Simulation summary

## regular As-As bond + 2 H, near the Al₂O₃/In₀.₅Ga₀.₅As(001) interface, As-terminated, 1.2 Å into the In0.5Ga0.5As from interface 2, the lower As-terminated (001) face of In0.5Ga0.5As against Al2O3
DFT-r2SCAN results
remark: one site in one model; a lower state of another sort isn't counted; not checked against measurements
binding energy (positive if bound) relative to 2 separate atoms of interstitial H 9.1 Å into the In0.5Ga0.5As (Fermi level at the VBM of In0.5Ga0.5As): 2.12 eV
binding energy (positive if bound) relative to 2 separate atoms of interstitial H 9.1 Å into the In0.5Ga0.5As (Fermi level at mid-gap of In0.5Ga0.5As): 2.31 eV
binding energy (positive if bound) relative to 2 separate atoms of interstitial H 9.1 Å into the In0.5Ga0.5As (Fermi level at the CBM of In0.5Ga0.5As): 2.50 eV